First-principles data

3C-SiC in F-43m, Zn on C's site, charge +4, Zn relaxed off the site, like an interstitial beside a vacancy by HSE06 (partly with r2SCAN force constants) + T-matrix (remark: not checked against measurements; the defect's scattering is probably a little low; a charged defect's resonance can depend on the cell's size; from a small supercell, whose images affect the defect strongly) → lowest resonant phonon-scattering frequency, sharp or broad, from the scattering phase shifts 3.3 THz